Calculated properties

When a (111)-oriented face-centered cubic Cd surface (12.6 Å thin film) is calculated with PET-OMat-S (machine-learned potential), the γ_surf is 0.32 J/m2. In the lab, Cd (phase not stated) shows a mean surface energy of 0.67 J/m² (573 K). When a (110)-oriented Rb₂SiF₆ surface [No. 225] (12.2 Å thin film) is calculated with optB88-vdW (remark: doubtful: it includes the strain energy of another functional's geometry), the γ_surf is 0.36 J/m2. When a (101̄0)-oriented In₃AlGa₂P₃As₃ surface [No. 157] (6.2 Å thin film) is calculated with DFT-PBE, the γ_surf is 0.44 J/m2. When a (112̄0)-oriented In₂Ga₂P₃As surface [No. 160] (6.1 Å thin film) is calculated with PBE+D3 (remark: doubtful: it includes the strain energy of another functional's geometry), the γ_surf is 0.75 J/m2. When a (010)-oriented ordered Zr₀.₅Ti₀.₅O₂ surface [No. 7] (9.8 Å thin film) is calculated with DFT (LDA), the γ_surf is 1.23 J/m2. We ran PET-OMat-S (machine-learned potential) on a (110)-oriented ZrCd₂ surface [No. 139] (6.6 Å thin film) and found that its γ_surf is 1.07 J/m2. We ran PET-MAD-S 1.6 (machine-learned potential) on a (010)-oriented TaMo surface [No. 65] (11.7 Å thin film) and found that its γ_surf is 2.64 J/m2. When a (100)-oriented IrPtGe₂ surface [No. 31] (7.4 Å thin film) is calculated with SevenNet-0 (machine-learned potential), the γ_surf is 0.99 J/m2. When a (001)-oriented NaMgF₃ surface [No. 62] (5.3 Å thin film) is calculated with DFT-r2SCAN, the γ_surf is 0.76 J/m2. When a (010)-oriented Al₂GeSiO₇ surface [No. 8] (7.8 Å thin film) is calculated with DFT (LDA) (remark: doubtful: it includes the strain energy of another functional's geometry), the γ_surf is 1.91 J/m2. We ran PET-OMAD-S (machine-learned potential) on a (110)-oriented ordered Ti₀.₅Zr₀.₅N surface [No. 123] (11.0 Å thin film) and found that its γ_surf is 1.30 J/m2. We ran DFT (LDA) on a (101̄0)-oriented NiZnSn₂ surface [No. 164] (3.6 Å thin film) (remark: doubtful: it includes the strain energy of another functional's geometry) and found that its γ_surf is 0.95 J/m2. We ran Tersoff (force field) on a (100)-oriented CSi₃ surface [No. 42] (6.8 Å thin film) and found that its γ_surf is 1.58 J/m2. We ran SevenNet-0+D3(BJ) (machine-learned potential) on a (100)-oriented Hg₂ZnSeTe₂ surface [No. 119] (9.0 Å thin film) and found that its γ_surf is 0.29 J/m2. When a (001)-oriented monoclinic HfO₂ surface [No. 14] (5.2 Å thin film) is calculated with MS2 (remark: doubtful: it includes the strain energy of another functional's geometry), the γ_surf is 1.41 J/m2. When a (010)-oriented HfSiO₄ surface [No. 65] (9.8 Å thin film) is calculated with DFT-PBE, the γ_surf is 1.35 J/m2. We ran DFT (LDA) on the (001) surface plane of high-temperature clinoenstatite (MgSiO₃) (7.4 Å thin film) (remark: doubtful: it includes the strain energy of another functional's geometry) and found that its γ_surf is 1.43 J/m2. We ran PET-OMat-S (machine-learned potential) on a (112̄0)-oriented In₂AlP₂As surface [No. 156] (4.2 Å thin film) and found that its γ_surf is 0.45 J/m2. When a (010)-oriented Ni₂CuAl₃ surface [No. 65] (18.4 Å thin film) is calculated with DFT-PBEsol, the γ_surf is 1.73 J/m2. When the (100) surface of ReGe2 [C2/m] (12.0 Å film) is calculated with DFT-PBEsol, the γ_surf is 1.83 J/m2. When a (110)-oriented ScYN₂ surface [No. 123] (4.7 Å thin film) is calculated with DFT-PBE, the γ_surf is 0.90 J/m2. When the (11-20) surface of Ga4AlP2As3 [R3m] (5.9 Å film) is calculated with DFT (LDA), the γ_surf is 0.93 J/m2. When a (010)-oriented FeB-type TiSi surface [No. 62] (5.5 Å thin film) is calculated with DFT-PBEsol (remark: doubtful: it includes the strain energy of another functional's geometry), the γ_surf is 2.16 J/m2. We ran MACE-MPA-0 (machine-learned potential) on a (001)-oriented Ni₃In₂Bi₂ surface [No. 12] (5.2 Å thin film) and found that its γ_surf is 0.30 J/m2.